Simulation summary

## bare α-Al2O3(0001), ordered monolayer of the thiol C8H18S (R-SH → RS* + H*, R = octyl, H* on a surface anion), 5.11 molecules per nm², 1 per cell
rev-vdW-DF2 results
remark: this kind of calculation missed its lab check; such changes were mostly too negative
work function shift relative to the uncoated surface, from the vacuum potential step in the absence of band bending: 0.70 eV

## clean Cu(111), ordered monolayer of the phosphonic acid C18H39O3P (R-PO(OH)2 → RPO3H* + ½ H2, R = octadecyl), packing density 3.64 molecules/nm², 1 per supercell
rev-vdW-DF2 results
remark: this kind of calculation missed its lab check; such changes were mostly too negative
work function shift relative to the uncoated surface: -0.94 eV

## clean monoclinic HfO2(-111), ordered monolayer of the carboxylic acid C9H18O2 (R-COOH → RCOO* + H*, R = octyl, H* on a surface anion), packing density 4.58 molecules/nm², 2 per supercell
rev-vdW-DF2 results
remark: this kind of calculation missed its lab check; such changes were mostly too negative
work function shift relative to the uncoated surface, from the vacuum potential step in the absence of band bending: -1.55 eV

## clean Mo(110), ordered monolayer of the phosphonic acid C10H6F17O3P (R-PO(OH)2 → RPO3* + H2, R = 1H,1H,2H,2H-perfluorodecyl), packing density 2.86 molecules/nm², 1 per supercell
rev-vdW-DF2 results
remark: this kind of calculation missed its lab check; such changes were mostly too negative
work function shift relative to the uncoated surface: -0.85 eV

## clean W(110), ordered monolayer of the phosphonic acid C11H25O3P (R-PO(OH)2 → RPO3H* + ½ H2, R = undecyl), packing density 3.54 molecules/nm², 1 per supercell
r2SCAN+rVV10 on rev-vdW-DF2 geometries results
remark: this kind of calculation missed its lab check; such changes were mostly too negative
work function shift relative to the uncoated surface: -2.18 eV

## bare TiN(100), ordered monolayer of the thiol C11H24S (R-SH → RS* + ½ H2, R = undecyl), 3.2 molecules per nm², 2 per cell
r2SCAN+rVV10 on rev-vdW-DF2 geometries results
remark: this kind of calculation missed its lab check; such changes were mostly too negative
work function shift relative to the uncoated surface: 0.91 eV